Simulation summary

monoclinic Ti2Co2SiGe (Pm, #6) (Pm ordering, 42% unlike pairs) was studied in HSE12s (remark: doubtful: it includes the strain energy of another functional's geometry), where its total energy minus that of the Pmc21 configuration in which 25% of pairs are unlike equals -0.666 meV per atom.